| formula | case | theory | remark | energy of the initial state with respect to the neutral site plus free NH3 [eV] | formation energy of the final state from the neutral site and gas-phase NH3 [eV] |
|---|---|---|---|---|---|
| intact Si–O bond near the interface between SiO2 and Si(001) | 0.7 Å into the amorphous SiO2 from interface 1, total charge 0, reaction: Si-O + NH3 → Si-NH2 + H-O | r²SCAN | one path at one site in one model; the bonds that change differ from those named; not checked against measurements | -0.45 | 1.25 |